When Ge_Al in Al2RhLi [Fm-3m, no. 225] (1/16 substitution) is calculated with vdW-DF-cx (remark: doubtful: it includes the strain energy of another functional's geometry), the substitution energy is 0.52 eV.

When Se_P in Al4P3N [P-43m, no. 215] (1/12 substitution) is calculated with DFT-PBE, the substitution energy is 0.06 eV.

When As_Te in SnPbSTe [R3m, no. 160] (1/7 substitution) is calculated with MACE-MPA-0 (machine-learned potential), the substitution energy is 0.84 eV.

We ran MACE-MPA-0 (machine-learned potential) on Ga_C in minrecordite (ZnCaC2O6) (1/8 substitution) and found that its substitution energy is 1.82 eV.

We ran BLYP on Cd_Sn in yuanjiangite (SnAu) (1/16 substitution) (remark: doubtful: it includes the strain energy of another functional's geometry) and found that its substitution energy is -0.16 eV.

We ran SevenNet-l3i5 (machine-learned potential) on N_O in In2La6CO [P4/mmm, no. 123] (1/4 substitution) and found that its substitution energy is 2.76 eV.

We ran PET-MAD-S 1.6 (machine-learned potential) on Ge_Al in AlGaO3 [R3c, no. 161] (1/8 substitution) and found that its substitution energy is 4.84 eV.

We ran MACE-MPA-0 (machine-learned potential) on In_Ti (site 3 of 3) in TiSiC2 [P3m1, no. 156] (1/9 substitution) and found that its substitution energy is 2.87 eV.

We ran WC on C substituting for N in Zr2AlN [P63/mmc] (1 in 8) (remark: doubtful: it includes the strain energy of another functional's geometry) and found that its substitution energy is 2.15 eV.

We ran PBE+D3(BJ) on I_S (next to 3 Ta) in MoTaS2Se2 [P3m1, no. 156] (1/8 substitution) and found that its substitution energy is 0.50 eV.

We ran DFT (LDA) on N_O in stishovite (SiO2) [P42/mnm, no. 136] (1/16 substitution) and found that its substitution energy is 4.92 eV.

We ran r2SCAN+D3(BJ)-ATM on B_C (site 3 of 4) in Sn2Si3C4Ge [Cm, no. 8] (1/12 substitution) (remark: doubtful: it includes the strain energy of another functional's geometry) and found that its substitution energy is -0.79 eV.